DFT results

r2SCAN+rVV10 predicts that H2O adsorbed on a full inhibitor layer of pivalic acid (bound by tBuCOOH + OH* → C5H9O2* + H2O; 2.8 per nm²) on a-SiO2 with a surface OH coverage of 4.1 per nm² (simulation cell cross-section 1.45 nm²) (remark: one patch of a glass that a learned potential made; the slab has a lower form) has a shortest distance from the molecule's H to the surface's O of 1.99 Å and a net Bader charge of the adsorbed molecule of 0.00 e.